Calculated properties

amorphous oxide of In and Ga in the atomic ratio 1:5, Ga atom (bonded to 4 O; 2.39 Å from the defect) at an O vacancy with one H 4.1 Å away (charge +1; as H on metal; the missing O was bonded to 3 Ga; the metals nearest to the vacant site are Ga at 2.2 Å, Ga at 2.6 Å, Ga at 2.9 Å, Ga at 3.1 Å and Ga at 3.1 Å) by r²SCAN (remark: not checked against measurements; a learned potential made the glass; without the cell's charged background, about 0.2 eV higher per unit of positive charge; with the core hole its sign may differ) → initial-state Ga 1s binding-energy shift (relative to its element's mean in the defect-free film) -0.19 eV, initial-state Ga 1s binding-energy shift (relative to the same atom without the defect) -0.27 eV
β-Si3N4(0001) with NH2 and NH coverages of 6.0 and 6.0 nm⁻², band of the skeletal bend at C bonded to three C and Ru (mixed with the C-C stretch of CH2 bonded to two C; antisymmetric Ru-C stretch of CH bonded to two C and Ru; the lower in wavenumber of 2 such; one mode per cell) at the reacting site after the step N-H* + Ru(EtCp)(dmpd) → N-Ru(EtCp)* + Hdmpd (dmpd = 2,4-dimethylpentadienyl), cell covering 1.5 square nanometres by r²SCAN+rVV10 (remark: such values missed their lab check in r2SCAN+rVV10; the product may have lower forms) → harmonic wavenumber 600 cm-1, harmonic wavenumber with D in place of H 537 cm-1
reaction Rh(EtCp)(cod)* + O* → Rh(cyclo[CCH2CH2CHCHCH2CH2CH])(EtCp)* + OH* on Rh(211), cod: 1,5-cyclooctadiene by harmonic transition-state theory on rev-vdW-DF2 (remark: this method missed its lab check on barriers; an adsorbate's ring lies on the surface, and has nearly left its metal) → log10 of the forward rate constant in s⁻¹ (200 °C, per site at unit coverages) 6.1, log10 of the forward rate constant in s⁻¹ (300 °C, per site at unit coverages) 7.3, log10 of the forward rate constant in s⁻¹ (400 °C, per site at unit coverages) 8.2, log10 of the backward rate constant in s⁻¹ (300 °C, per site at unit coverages) 2.0
aqueous Si-N bond scission in Si(SiH3)2(NH2)-NHSiH3, a silicon-rich nitride cluster, by H3PO4, associative pathway, 3 additional explicit waters, etchant concentration 1 mol/L by ωB97M-V/SMD//B3LYP-D4 (remark: this method missed its lab check; no saddle was found, so a constrained structure stands in for it) → electronic energy of the first transition state relative to the separated reactants (Si-O forms) -51.4 kJ/mol, electronic energy of the third transition state relative to the separated reactants (Si-N breaks) -79.4 kJ/mol
bare Ru(0001), surface Ru atom (bonded to 9 Ru, and to N of the adsorbate; 0.1 Å above the adsorbate-free surface's top heavy atom; one of 4 alike) beside intact adsorbed W(NtBu)2(NMe2)2, coverage 0.63 per nm² by r²SCAN+rVV10 (remark: partly dissociated, with a bond stretched by over 18%; at best metastable, as a reacted form is lower) → shortest bond length Ru-Ru 2.58 Å, longest bond length Ru-Ru 2.79 Å, bond length Ru-N (to the adsorbate) 2.15 Å
interstitial Ga near the a-SiO2/a-InGaZnO4 interface (model 2), in a-InGaZnO4, 0.9 Å from interface 2, nearest neighbours 5 O (q = +3) and 3 O + 1 Si (q = +1) by HISS (remark: one site in one model; includes a wider rearrangement of the stack; not converged with the cell's size; an unsure charge correction; its depth differs with its charge; the same calculation in HSE06 missed its lab check) → effective correlation energy U (charge +2) -3.76 eV
2H-MoTe2 (space group P63/mmc, no. 194), Na_i defect by r²SCAN+rVV10 with HSE06 band edges + a hydrogenic model with r²SCAN's band mass (remark: a lower state may be missing) → transition level above valence band (+1/0) 1.16 eV, transition level below conduction band (+1/0) 0.03 eV
O_i near the m-HfO2(001)/a-SiO2 interface, 5.5 Å deep in the amorphous SiO2 measured from interface #1, number of bonds: 1 to O for charge +2 e, 2 to Si for charge -2 e by HSE (remark: one site in one model; a metastable level; includes a wider rearrangement of the stack; the defect moves or rebonds away from this site; its depth differs with its charge; this method missed its lab check; includes rebonding) → mass-weighted displacement ΔQ between the charge states (+2/+1) 14.4 amu^½ Å